Simulation summary

Crystal & System & Method & Remark & Result \\
\hline
bare monoclinic ZrO2(-111) & ordered monolayer of the thiol C18H38S (R-SH → RS* + H*, R = octadecyl, H* on a surface anion), 2.25 molecules per nm², 1 per cell & rev-vdW-DF2 & this kind of calculation missed its lab check; such changes were mostly too negative & Φ_coated − Φ_uncoated (step in E_vac at zero band bending) -0.71 eV \\
(111) face of bare gold & ordered monolayer of the phosphonic acid C8H19O3P (R-PO(OH)2 → RPO3H* + ½ H2, R = octyl), 4.58 molecules per nm², 1 per cell & r2SCAN+rVV10 on rev-vdW-DF2 geometries & this kind of calculation missed its lab check; such changes were mostly too negative; without the herringbone reconstruction & ΔWF upon coating -1.02 eV \\